Pb₂CdI₆ in P-31m, no. 162, (0001)-plane biaxial strain: -2.25%, cell clamped out of plane
functional: HSE06+D3
average nearest-neighbor distance ⟨d_NN⟩: 3.058 angstrom
shortest Pb–neighbor distance in the first coordination shell: 3.207 angstrom
d_max from Pb to its first coordination shell: 3.207 angstrom

Hf2Ti2CN3 in Pmmm, on the lattice of Hf2Zr2CN3
functional: r2SCAN
average nearest-neighbor distance ⟨d_NN⟩: 2.259 angstrom
Ti-site bond length averaged over the 6 nearest neighbours: 2.296 angstrom